Computed values

| Crystal | Space group | Case | Functional | Remark | Result |
|---|---|---|---|---|---|
| cubic Ni3Si (trinickel silicide) | Pm-3m | cleavage on the (111) plane, L12 structure, cut between atomic planes 2.00 Å apart, with Ni and Si outermost on both sides | r2SCAN | r2SCAN probably overstates the clean faces' magnetism | normal traction T_n at rigid opening δ = 1.4 Å 13.9 GPa; normal traction T_n at rigid opening δ = 1.9 Å 7.36 GPa; normal traction T_n at rigid opening δ = 2.6 Å 2.38 GPa; normal traction T_n at rigid opening δ = 3.6 Å 0.26 GPa |
| cubic BeTe (beryllium telluride) | F-43m | cleavage on the (111) plane, cut between atomic planes 2.45 Å apart, with Be outermost on one side and Te on the other | r2SCAN | - | normal traction T_n at rigid opening δ = 1.05 Å 11.9 GPa; normal traction T_n at rigid opening δ = 1.4 Å 10.0 GPa; normal traction T_n at rigid opening δ = 1.9 Å 7.05 GPa; normal traction T_n at rigid opening δ = 2.6 Å 2.70 GPa; normal traction T_n at rigid opening δ = 3.6 Å 0.73 GPa |
| cubic Rh (metallic rhodium) | Fm-3m | cleavage through a sheet of Ag on Rh sites in the (111) plane, 4.0 Ag per nm² or 1 per 4 primitive cells of the plane, neutral cell, cut between atomic planes 2.19 Å apart | r2SCAN | r2SCAN probably overstates the clean faces' magnetism | normal traction T_n at rigid opening δ = 0.25 Å 25.7 GPa; normal traction T_n at rigid opening δ = 0.45 Å 30.1 GPa; normal traction T_n at rigid opening δ = 0.65 Å 28.3 GPa; normal traction T_n at rigid opening δ = 0.9 Å 23.4 GPa; normal traction T_n at rigid opening δ = 1.4 Å 13.3 GPa; normal traction T_n at rigid opening δ = 2.2 Å 4.47 GPa |
| hexagonal MoC (molybdenum monocarbide) | P-6m2 | cleavage on the (10-10) plane, WC-type structure, cut between atomic planes 1.68 Å apart, with C outermost on one side and Mo on the other | r2SCAN | - | normal traction T_n at rigid opening δ = 1.05 Å 42.6 GPa; normal traction T_n at rigid opening δ = 1.4 Å 27.6 GPa; normal traction T_n at rigid opening δ = 1.9 Å 12.3 GPa; normal traction T_n at rigid opening δ = 2.6 Å 2.58 GPa; normal traction T_n at rigid opening δ = 3.6 Å 0.53 GPa |
| tetragonal Pt2Si (diplatinum silicide) | I4/mmm | cleavage on the (110) plane, cut between atomic planes 1.39 Å apart, with Pt outermost on one side and Si on the other | r2SCAN | - | normal traction T_n at rigid opening δ = 1.05 Å 20.4 GPa; normal traction T_n at rigid opening δ = 1.4 Å 13.6 GPa; normal traction T_n at rigid opening δ = 1.9 Å 7.55 GPa; normal traction T_n at rigid opening δ = 2.6 Å 3.60 GPa; normal traction T_n at rigid opening δ = 3.6 Å 1.04 GPa |
| tetragonal TiO2 (titania) | I41/amd | cleavage on the (001) plane, anatase structure, cut between atomic planes 1.58 Å apart, with O outermost on both sides | r2SCAN | - | normal traction T_n at rigid opening δ = 0.15 Å 18.8 GPa; normal traction T_n at rigid opening δ = 0.3 Å 24.6 GPa; normal traction T_n at rigid opening δ = 0.36 Å 25.0 GPa; normal traction T_n at rigid opening δ = 0.45 Å 24.3 GPa; normal traction T_n at rigid opening δ = 0.6 Å 21.6 GPa; normal traction T_n at rigid opening δ = 0.8 Å 16.8 GPa |
| hexagonal Mg (magnesium metal) | P63/mmc | cleavage on the (10-10) plane, cut between atomic planes 1.83 Å apart | r2SCAN | - | normal traction T_n at rigid opening δ = 0.15 Å 3.66 GPa; normal traction T_n at rigid opening δ = 0.3 Å 6.03 GPa; normal traction T_n at rigid opening δ = 0.45 Å 7.44 GPa; normal traction T_n at rigid opening δ = 0.6 Å 8.11 GPa; normal traction T_n at rigid opening δ = 0.7 Å 8.22 GPa; normal traction T_n at rigid opening δ = 0.8 Å 8.12 GPa |
| cubic TiN (titanium mononitride) | Fm-3m | cleavage through a sheet of interstitial O in the (100) plane, 2.79 O per nm² or 1 per 4 primitive cells of the plane, neutral cell, cut between atomic planes 2.12 Å apart, with Ti and N outermost on both sides | r2SCAN | - | normal traction T_n at rigid opening δ = 0.25 Å 15.1 GPa; normal traction T_n at rigid opening δ = 0.45 Å 18.0 GPa; normal traction T_n at rigid opening δ = 0.5 Å 18.2 GPa; normal traction T_n at rigid opening δ = 0.65 Å 17.4 GPa; normal traction T_n at rigid opening δ = 0.9 Å 14.6 GPa; normal traction T_n at rigid opening δ = 1.4 Å 8.25 GPa |
| cubic Mo (molybdenum) | Im-3m | cleavage through a sheet of Mg on Mo sites in the (100) plane, 2.52 Mg per nm² or 1 per 4 primitive cells of the plane, neutral cell, cut between atomic planes 1.58 Å apart | r2SCAN | r2SCAN probably overstates the clean faces' magnetism | normal traction T_n at rigid opening δ = 0.25 Å 27.5 GPa; normal traction T_n at rigid opening δ = 0.45 Å 36.5 GPa; normal traction T_n at rigid opening δ = 0.61 Å 38.2 GPa; normal traction T_n at rigid opening δ = 0.65 Å 38.2 GPa; normal traction T_n at rigid opening δ = 0.9 Å 35.1 GPa; normal traction T_n at rigid opening δ = 1.4 Å 24.2 GPa |
| trigonal SnS2 (tin(IV) sulfide) | P-3m1 | cleavage on the (0001) plane, 1T polytype, cut between atomic planes 3.03 Å apart, with S outermost on both sides | r2SCAN+rVV10 | - | normal traction T_n at rigid opening δ = 0.15 Å 0.61 GPa; normal traction T_n at rigid opening δ = 0.3 Å 0.98 GPa; normal traction T_n at rigid opening δ = 0.45 Å 1.17 GPa; normal traction T_n at rigid opening δ = 0.6 Å 1.26 GPa; normal traction T_n at rigid opening δ = 0.74 Å 1.29 GPa; normal traction T_n at rigid opening δ = 0.8 Å 1.29 GPa |
| hexagonal ZnS (zinc(II) sulfide) | P63mc | cleavage on the (10-10) plane, wurtzite structure, cut between atomic planes 2.20 Å apart, with Zn and S outermost on both sides | r2SCAN | - | normal traction T_n at rigid opening δ = 1.4 Å 5.51 GPa; normal traction T_n at rigid opening δ = 1.9 Å 2.79 GPa; normal traction T_n at rigid opening δ = 2.6 Å 1.08 GPa; normal traction T_n at rigid opening δ = 3.6 Å 0.24 GPa |
| rhombohedral PtCoO2 (platinum cobaltate) | R-3m | cleavage on the (0001) plane, delafossite structure, cut between atomic planes 2.00 Å apart, with O outermost on one side and Pt on the other | r2SCAN | r2SCAN probably overstates the clean faces' magnetism | normal traction T_n at rigid opening δ = 1.05 Å 21.6 GPa; normal traction T_n at rigid opening δ = 1.4 Å 11.7 GPa; normal traction T_n at rigid opening δ = 1.9 Å 4.63 GPa; normal traction T_n at rigid opening δ = 2.6 Å 1.64 GPa; normal traction T_n at rigid opening δ = 3.6 Å 0.36 GPa |
| trigonal ZrS2 (zirconium(IV) sulfide) | P-3m1 | cleavage on the (10-10) plane, 1T polytype, cut between atomic planes 1.06 Å apart, with S outermost on both sides | r2SCAN+rVV10 | - | normal traction T_n at rigid opening δ = 1.05 Å 10.5 GPa; normal traction T_n at rigid opening δ = 1.4 Å 6.92 GPa; normal traction T_n at rigid opening δ = 1.9 Å 3.67 GPa; normal traction T_n at rigid opening δ = 2.6 Å 1.65 GPa; normal traction T_n at rigid opening δ = 3.6 Å 0.60 GPa |
| AlN | P63mc | cleavage through a sheet of Se on N sites in the (10-10) plane, wurtzite structure, 1.62 Se per nm² or 1 per 4 primitive cells of the plane, neutral cell, cut between atomic planes 1.79 Å apart, with Al and N outermost on both sides | r2SCAN | - | normal traction T_n at rigid opening δ = 0.25 Å 34.4 GPa; normal traction T_n at rigid opening δ = 0.45 Å 39.7 GPa; normal traction T_n at rigid opening δ = 0.65 Å 37.0 GPa; normal traction T_n at rigid opening δ = 0.9 Å 29.6 GPa; normal traction T_n at rigid opening δ = 1.4 Å 15.0 GPa; normal traction T_n at rigid opening δ = 2.2 Å 4.27 GPa |